Calculated properties

When OsAsP (space group P2/m) (1 + 1 superlattice) is calculated with PBEsol, the cell volume per atom is 15.7 Å^3/atom.